Calculations on rhombohedral Pt$_4$Cd (R$\bar{3}$m) with GGA-PBEsol yield a minimum optical phonon frequency ω$_{min}$ at the Γ point (imaginary modes negative) of 40.30 cm⁻¹. With r²SCAN, we obtain for B2 NiMn (+1.5% uniaxial deformation along [111]) a minimum optical phonon frequency ω$_{min}$ at the Γ point (imaginary modes negative) of 246.9 cm⁻¹. Calculations on hexagonal YHBr$_2$ (P6$_3$/mmc) ((0001) plane strained biaxially by -2.4%) with PET-MAD-S 1.6+D3(BJ) (machine-learned potential) yield a minimum optical phonon frequency ω$_{min}$ at the Γ point (imaginary modes negative) of 19.41 cm⁻¹. With HSE, we obtain for tetragonal FePt$_2$Ni (P4/mmm) (-2.25% uniaxial deformation along [001]) (remark: doubtful: the result may have an error that comes from the set-up or the analysis) a minimum optical phonon frequency ω$_{min}$ at the Γ point (imaginary modes negative) of 112.7 cm⁻¹. With rVV10, we obtain for triclinic GaBrCl$_2$ (P1) (cell parameters taken from InBrCl$_2$) a minimum optical phonon frequency ω$_{min}$ at the Γ point (imaginary modes negative) of 54.13 cm⁻¹. Calculations on Pb2IrRhN2 (Pmmm) with GGA-PBEsol yield a minimum optical phonon frequency ω$_{min}$ at the Γ point (imaginary modes negative) of -26.53 cm⁻¹. Calculations on monoclinic ordered ZnS$_{0.4}$Se$_{0.2}$Te$_{0.4}$ (Cm) ((001) plane strained biaxially by -1%) with Stillinger-Weber (force field) yield a minimum optical phonon frequency ω$_{min}$ at the Γ point (imaginary modes negative) of 73.47 cm⁻¹. With HSE, we obtain for rhombohedral Na$_3$TeO$_3$F$_3$ (R3) (at 12 GPa) a minimum optical phonon frequency ω$_{min}$ at the Γ point (imaginary modes negative) of 148.2 cm⁻¹. Calculations on orthorhombic ordered Al$_{0.8}$Ga$_{0.2}$N (Immm) with GGA-PBEsol yield a minimum optical phonon frequency ω$_{min}$ at the Γ point (imaginary modes negative) of 168.5 cm⁻¹, an ε$_∞$ (isotropic average) of 5.648 and a directionally averaged long-wavelength refractive index of 2.377. Calculations on orthorhombic PdP$_2$O$_6$ (Pmna) with GGA-PBEsol yield a minimum optical phonon frequency ω$_{min}$ at the Γ point (imaginary modes negative) of 42.77 cm⁻¹. Calculations on monoclinic GaAl$_5$P$_5$As (Cm) with GFN1-xTB (tight binding) yield a minimum optical phonon frequency ω$_{min}$ at the Γ point (imaginary modes negative) of 69.34 cm⁻¹. With optPBE-vdW, we obtain for SrMgPt2Al (I-4m2) (on the lattice of CaMgPt2Al) a minimum optical phonon frequency ω$_{min}$ at the Γ point (imaginary modes negative) of 95.90 cm⁻¹. Calculations on SrRuP (P4/nmm) (-2.4% biaxial strain in the (001) plane) with HSE yield a minimum optical phonon frequency ω$_{min}$ at the Γ point (imaginary modes negative) of 83.27 cm⁻¹. Calculations on tetragonal Co$_2$Ni$_3$Ag (P4/mmm) ((001) plane strained biaxially by +1.5%) with r²SCAN yield a minimum optical phonon frequency ω$_{min}$ at the Γ point (imaginary modes negative) of 87.90 cm⁻¹. With GGA-PBEsol, we obtain for monoclinic LaGaSe$_2$ (P2$_1$) (+3% (001) biaxial strain, out-of-plane dimension fixed) a minimum optical phonon frequency ω$_{min}$ at the Γ point (imaginary modes negative) of 41.81 cm⁻¹. Calculations on cubic RaHfO$_3$ (Pm$\bar{3}$m) with r²SCAN yield a minimum optical phonon frequency ω$_{min}$ at the Γ point (imaginary modes negative) of 112.9 cm⁻¹, an ε$_∞$ (isotropic average) of 4.402, a directionally averaged long-wavelength refractive index of 2.098 and an optical birefringence (extraordinary minus ordinary) of 0.000.